First-principles data

compound	symmetry	system	method	remark	result	experiment
MgGeP2	I-42d	-	evGW0 from r2SCAN	-	E_g^dir (evGW₀) 2.40 eV	MgGeP2 (sphalerite, F-43m): band gap 2.0 eV
InCs3O3 (10-1)	P-1	-	r2SCAN meta-GGA	on (10−1), next to Cs and O	r²SCAN co-adsorption energy of adjacent H2 fragments -0.49 eV	-
HfSc2AgSr2Ba2LiO8Te2	I-4m2	-	r2SCAN meta-GGA	-	net magnetization 0.00 Bohr magnetons per atom	-
Ca6C32F7	R3	-	r2SCAN meta-GGA	-	rigidity modulus 66 GPa; Young's modulus of elasticity 163 GPa	-
IrAsSe	R-3	(0001) surface	r2SCAN+rVV10	may be polar	surface energy γ 1.86 J/m^2	-
Na2TiMoO6	C2	element: O	r2SCAN meta-GGA	-	surface V_O formation energy 3.73 eV	-
Sn3XeO40H88Cl24	P-1	-	r2SCAN+rVV10	-	formation energy from the elements -1.03 eV/atom	-
Zr4C2PCl2	P63/mmc	-	r2SCAN meta-GGA	-	net magnetization 0.00 Bohr magnetons per atom	-
ErTbBr3	Pbam	-	r2SCAN+rVV10	-	weighted surface energy of the Wulff shape 0.18 J/m^2; fractional area of the dominant set of symmetry-equivalent faces on the Wulff polyhedron 73 %; ECS flatness 1; degree of elongation of the equilibrium particle shape 5.4; energy of formation for a particle 5 nanometres in size -1.657 eV/atom	-
Pt5Y4Ba	Pnma	-	r2SCAN meta-GGA	-	volume per atom 23.4 Å^3/atom	-
GaSnTaO6	Pbcn	-	HSE06 hybrid DFT	-	volume per atom 11.0 Å^3/atom	-
Ga31ZrO48	Cm	-	r2SCAN meta-GGA	-	ρ 5.88 g/cm3; decomposition energy (negative if stable) 38 meV atom⁻¹; E_coh per atom 4.98 eV/atom; N(E_F) 0.02 per eV per atom	-
Be3BN3	P63mc	-	r2SCAN meta-GGA	-	formation energy from the elements -1.10 eV/atom	-
Co3Si	Cmmm	(010) surface	r2SCAN meta-GGA	-	surface energy γ 1.92 J/m^2	-
LaBaSiO3N	P212121	-	HSE06 hybrid DFT	-	calculated energy band gap 4.30 eV	-
CuNi4Hf	R3m	-	r2SCAN meta-GGA	-	rigidity modulus 92 GPa; Young's modulus of elasticity 239 GPa	-
ZrZn2Al	P4/mmm	-	r2SCAN meta-GGA	-	rigidity modulus 77 GPa; Young's modulus of elasticity 188 GPa	-
Al2Fe3Mn	Cmmm	-	r2SCAN meta-GGA	-	site magnetic moment (max.) 3.11 Bohr magnetons; μ_0M 1.57 T; unsigned degree of spin polarisation at E_F 18 %; energy by which FM order is favored over the best competing order 19 meV per magnetic atom	-
ScTi2GeN2	P63/mmc	(10-12) surface	r2SCAN meta-GGA	-	E_vac − E_F 3.41 eV	-
TlGa2B3O9	P-62c	-	r2SCAN+rVV10	or more	effective hole mass m_h* along the direction of largest mass 50 m0	-
ThSiSeS3	C2	-	HSE06 hybrid DFT	-	calculated E_g^dir 2.72 eV; calculated band gap in the presence of spin-orbit coupling 2.66 eV	-
CH3NH3TlGe2Cl6	P1	carriers: holes	HSE06 hybrid DFT	-	smallest principal hole effective mass (HSE06) 0.42 m0; HSE06-calculated hole mass m_h along the highest-mass direction 1.39 m0; assured hole density-of-states effective mass (HSE06) 0.78 m0; hole Fermi surface complexity factor (HSE06) 1.1; assured valence-band Fermi surface complexity factor N_v*K* from HSE06 1.1; smallest HSE06 direct gap between the top two valence bands near the band edge 0.78 eV	-
GaY5Si6O21	C2	-	PBE0	-	ρ 4.12 g/cm3; decomposition energy (negative if stable) 22 meV atom⁻¹	-
In32P31I	P-43m	-	r2SCAN+rVV10	-	rigidity modulus 23 GPa; Young's modulus of elasticity 61 GPa	-
NbMoAs2S4	P21/c	-	GGA-PBEsol	-	net magnetization 0.00 Bohr magnetons per atom	-
ZnPt2Ru3O12	Cmm2	-	r2SCAN meta-GGA	the magnetic order is undecided	net magnetization 0.11 Bohr magnetons per atom	-
Lu2N	P-6m2	-	r2SCAN meta-GGA	-	rigidity modulus 67 GPa; Young's modulus of elasticity 163 GPa	-
ScZrMnAl2Si	Cmc21	-	r2SCAN meta-GGA	-	volume per atom 16.8 Å^3/atom	-
Ta2CrAlO8	Imm2	-	HSE06 hybrid DFT	-	formation energy from the elements -2.86 eV/atom	-
ZnRhSb	F-43m	-	r2SCAN+rVV10	-	ρ 8.69 g/cm3; decomposition energy (negative if stable) 122 meV atom⁻¹; E_coh per atom 3.78 eV/atom; N(E_F) 0.48 per eV per atom	-
Sr2Si3O8	P21/c	-	G0W0 with the Bethe-Salpeter equation (from r2SCAN)	-	calculated G0W0+BSE optical gap 6.96 eV; G0W0-BSE energy of the first direct exciton 6.96 eV; calculated exciton binding energy included in the optical gap 0.80 eV	-
Al2Bi2Ca3O3	R32	-	HSE06 hybrid DFT	-	calculated E_g^dir 2.00 eV; calculated band gap in the presence of spin-orbit coupling 1.48 eV	-